Calculated properties

compound, symmetry, method, remark, calculated band-gap energy [eV], expt.
Nb2BAs, P63/mmc, DFT (r2SCAN), -, 0.00, -
AgBi5Te8, C2/m, hybrid DFT (HSE06), -, 0.29, -
Cs2TlI3, P-3m1, DFT (r2SCAN), -, 3.36, -
elemental potassium, P6_3/mmc, DFT (r2SCAN), -, 0.00, "K (phase not stated): band gap 0 eV (a metal, no gap)"
LuRhO3 perovskite, -, hybrid DFT (HSE06), -, 2.81, band gap 2.2 eV
Li3ScP2, P-3m1, hybrid DFT (HSE06), -, 0.44, -
ordered Rb0.5Li0.5F, I-42d, DFT (r2SCAN), -, 7.25, -
scandium oxyiodide, Pmmn, hybrid DFT (HSE06), -, 3.13, -
NbWO5Cl, Pm, r²SCAN+rVV10, -, 2.02, -
GeAs2Te4, R-3m, optB86b-vdW, -, 0.20, -
In3S4, Fd-3m, r²SCAN+rVV10, -, 0.00, -
NaDyTi2O6, P21/m, DFT (r2SCAN), 4f levels left out, 2.75, -
bismuth orthoniobate, Cc, hybrid DFT (HSE06), -, 4.22, BiNbO4 (phase not stated): band gap 2.6 eV
TiFeOsSi, P4/nmm, hybrid DFT (HSE06), -, 0.96, -
NdTiNbO6, P2_1/c, DFT (r2SCAN), 4f levels left out, 3.43, -
Zr2P3S, P4mm, DFT (r2SCAN), -, 0.00, -
tugarinovite (molybdenum(IV) oxide), -, DFT (r2SCAN), -, 0.00, -
LiCo4AlO8, F-43m, hybrid DFT (HSE06), -, 4.01, -
ZrGeTe3Se, P21/m, DFT (r2SCAN), -, 0.40, -
Sc2IrPd, Fm-3m, DFT (PBEsol), -, 0.00, -
chalcopyrite zinc germanium diarsenide, -, hybrid DFT (HSE06), -, 0.98, "band gap 1.15 eV (chalcopyrite, 300 K)"
LaBi2O4I, P4/mmm, hybrid DFT (HSE06), -, 2.00, -
Sr6Hg4Si, P4/mmm, DFT (r2SCAN), -, 0.00, -
La2Te3Cl, P2_1/c, DFT (r2SCAN), -, 0.00, -
K2MgGeF6, Fm-3m, DFT (r2SCAN), -, 5.05, -
RbTlBr3, Fm-3m, r²SCAN+rVV10, -, 0.33, -
TmMgZn2, Fm-3m, DFT (r2SCAN), 4f levels left out, 0.00, -
Mg9Se8I2, P-3m1, DFT (r2SCAN), -, 3.11, -
dilithium telluride, F-43m, an optimally tuned hybrid with spin-orbit coupling, -, 3.31, -
BaBiN, Pmmn, hybrid DFT (HSE06), -, 0.00, -
PtGa2Te4, I4/m, DD-r²SCANH with spin-orbit coupling, -, 0.90, -
TlLaO2, R-3m, hybrid DFT (HSE06), -, 2.82, -